With SCAN, we obtain for RbAg4In6 in P-6m2, hexagonal (4 GPa) an electronic density of states near the Fermi level (within about 0.4 eV) of 0.288 states/eV per atom. Calculations on Hf2SiGeTe8 in Pmmm with r²SCAN yield an electronic density of states near the Fermi level (within about 0.4 eV) of 0.566 states/eV per atom.